Si(111):H with one H per top Si, etch step (*Si)SiF3 + HF(g) → *SiH + SiF4(g) (HF breaking the last Si-Si back bond; once the site has reacted with 2 HF), 1.15 nm² cell by r2SCAN+rVV10 -> ZPE correction to the activation energy from the adsorbed state -0.12 eV, ZPE(TS) − ZPE(separated reactants) -0.06 eV, zero-point correction to the adsorption energy before reaction 0.06 eV, zero-point energy correction to the reaction energy, from separated reactants to separated products 0.02 eV
Si0.5Ge0.5(100)-2×1 capped with one H per dimer atom, etch step Cl2(g) → Cl (on a further Si) + Cl (on a further Si), with the surface's Ge-Si and Ge-Si parted (the first reaction of Cl2 near the Ge-Ge back bond of (*Ge)2(*SiH)GeH), 1.22 nm² cell by r2SCAN+rVV10 (remark: one random arrangement of the alloy) -> ZPE correction to the activation energy from the adsorbed state 0.00 eV, ZPE(TS) − ZPE(separated reactants) 0.00 eV, zero-point correction to the adsorption energy before reaction 0 eV
α-cristobalite SiO2(101) at a single-silanol coverage of 4.9 groups/nm², etch step (*O)3SiF + HCOOH(g) → (*O)2SiF(OCHO) + *OH (HCOOH breaking the Si-O back bond), 1.63 nm² cell by r2SCAN+rVV10 -> zero-point energy correction to the barrier relative to the adsorbed reactant -0.04 eV, ZPE correction to ETS (referenced to the separated reactants) 0.01 eV, ZPE correction to the reactant adsorption energy 0.05 eV, zero-point term in the energy of reaction, referenced to the separated reactants 0.03 eV
clean Ge(001)-2x1, reaction SiH3CH3(g) → SiH2CH3* + H* (dissociative adsorption) at neighbouring atoms of two dimers in one row (bare Ge and bare Ge), 2.56 nm² cell by r2SCAN+rVV10 -> ZPE correction to the activation barrier, relative to the adsorbed state -0.06 eV, zero-point correction to ETS, with the separated reactants as the zero of energy -0.05 eV, zero-point energy correction to the adsorption energy before reaction 0.01 eV, change in the product's energy relative to the separated reactants on including ZPE 0.02 eV
hydroxylated monoclinic HfO2(001), with 7.6 bridging OH per nm², reaction O-H* + ZrCl4 → O-ZrCl3* + HCl (first ligand exchange), 1.06 nm² cell by r2SCAN+rVV10 -> ZPE correction to the activation energy relative to the adsorbed state -0.12 eV, ΔZPE‡ relative to the separated reactants -0.09 eV, zero-point energy correction to the adsorption energy before reaction 0.03 eV, zero-point energy correction to the reaction energy (separated reactants to separated products) -0.10 eV